{"formula": "NiAgSe3", "case": "(010) film, about 12 Å thick (on the ordered crystal's own axes), with S for the outermost Se", "xc": "DFT-PBEsol", "work function [eV]": 5.28}
{"formula": "tetragonal Al₂Pt₃Nb(101) surface", "sg": "P4/mmm", "case": "t_film = 13.7 Å", "xc": "DFT-HSE06", "work function [eV]": 4.58}
{"formula": "SnGeSe4", "case": "Sb substituting for Sn in a sheet, 1 in 4", "xc": "DFT-r2SCAN", "work function [eV]": 5.57}
{"formula": "tetragonal InAg₂Y₃(110) surface", "sg": "P4/mmm", "case": "t_film = 7.6 Å", "xc": "DFT-PBEsol", "work function [eV]": 3.48}
{"formula": "tetragonal In₄AgRh₅(101) surface", "sg": "P4/mmm", "case": "t_film = 9.4 Å", "xc": "DFT-PBEsol", "work function [eV]": 4.06}
{"formula": "CuBaGe₃", "case": "(100) slab, roughly 9 angstroms thick, using the ordered phase's crystallographic axes", "xc": "DFT-r2SCAN", "work function [eV]": 3.60}
{"formula": "LaFe", "sg": "R-3m", "case": "(11-20) surface, 3.9 Å film", "xc": "DFT-r2SCAN", "remark": "doubtful", "work function [eV]": 3.01}
{"formula": "AlCa₂Si", "case": "(010) slab, thickness ≈ 11 Å, indices referred to the ordered cell, Li substituted for the outermost Ca", "xc": "DFT-PBEsol", "work function [eV]": 3.88}